In3GaS4, sheet, +0.5% biaxial strain in its plane by PBE+D3 (remark: doubtful) => E_vac − E_VBM 6.33 eV
GeBi2Te4, sheet, +1% uniaxial strain in its plane, at right angles to a shortest lattice vector, other dimensions held by DFT (PBE) (remark: doubtful) => E_vac − E_VBM 4.65 eV
In2TeSe, sheet, +1.5% biaxial strain in its plane by DFT (PBEsol) (remark: doubtful) => E_vac − E_VBM 5.79 eV
C5 Si3, freestanding sheet, +1.6% equibiaxial in-plane strain by DFT (PBEsol) (remark: doubtful) => E_vac − E_VBM 4.92 eV
Mo3 S1 Se7 W1, freestanding sheet by WC (remark: doubtful) => E_vac − E_VBM 5.46 eV
ZrSSe, sheet by rev-vdW-DF2 (remark: doubtful) => E_vac − E_VBM 6.13 eV
Mo1 Se2, freestanding sheet by DFT (PBE) => E_vac − E_VBM 5.32 eV
Se1 Sn2 Te3, freestanding sheet by DFT (PBEsol) (remark: doubtful) => E_vac − E_VBM 5.19 eV
In1 S1 Sc1 Te2, freestanding sheet, +2% equibiaxial in-plane strain by DFT (PBEsol) (remark: doubtful) => E_vac − E_VBM 5.19 eV
O2 Sn1 Zn1, freestanding sheet by DFT (PBEsol) (remark: doubtful) => E_vac − E_VBM 4.10 eV
S6 Sn1 Ti1 Zr1, freestanding sheet by DFT-LDA (remark: doubtful) => E_vac − E_VBM 6.42 eV
S7 Se1 Sn4, freestanding sheet by rVV10 (remark: doubtful) => E_vac − E_VBM 6.67 eV